baddeleyite-type HfO2, Hg(Hf), charge -3, spin 1/2, about C1 symmetry, nucleus: O with 3 Hf at 2.07 to 2.16 Å, 2.64 Å from the atom with the most spin / r²SCAN on HSE06 geometries (remark: this charge is never the stable one) / ¹⁷O NQCC: 0.48 MHz / Voronoi atomic spin population ρ: 0.048 electrons
α-Al2O3, C(O)–Cu(i) complex, charge +1, spin 1, about C1 symmetry, nucleus: O with 4 Al at 1.85 to 2.15 Å and 1 Cu at 1.98 Å, 2.88 Å from the atom with the most spin / r²SCAN on HSE06 geometries / ¹⁷O NQCC: 1.35 MHz / Voronoi atomic spin population ρ: 0.071 electrons